{"formula": "Pca2_1 Hf₀.₅Zr₀.₅O₂ (111) slab in vacuum (6 cation layers)", "case": "c as polar axis, alternating Hf and Zr planes, 1×2 cell, positive face terminated by 2 OH⁻ and negative face by 2 H⁺, 2 La for Hf with 1 O vacancy per cell of 91 Å², dopants in the outermost cation layer on the positive side", "xc": "PBEsol on r2SCAN+rVV10 geometries", "remark": "not checked against measurements; includes a lasting rearrangement of the host; sensitive to the arrangement of H", "change in the vacuum level difference across the slab relative to the undoped slab (positively polarised face minus negatively polarised face) [eV]": -0.43}